{"formula": "SrLaF5", "sg": "C2/c, monoclinic", "xc": "r2SCAN meta-GGA", "average distance between La and its 8 nearest neighbours [angstrom]": 2.406}
{"formula": "La3YLu4O12", "sg": "Pm, monoclinic", "xc": "DFT (PBEsol)", "average distance between La and its 8 nearest neighbours [angstrom]": 2.635, "average distance between Y and its 8 nearest neighbours [angstrom]": 2.545}